Simulation summary

## orthorhombic CsGaO2 in Pbca
r2SCAN results
mean Bader basin volume V_Bader of Cs: 30.2 Å^3
mean Bader basin volume V_Bader of Ga: 8.6 Å^3
mean Bader basin volume V_Bader of O: 16.1 Å^3